Simulation summary

[HSE12] BaAuGe3 (I4mm): density of states within about 0.2 eV of the Fermi energy = 0.173 states/eV per atom
[r2SCAN] orthorhombic Ba2Bi3 (Immm): lowest Γ-point phonon frequency excluding acoustic modes (imaginary reported as negative) = 41.34 1/cm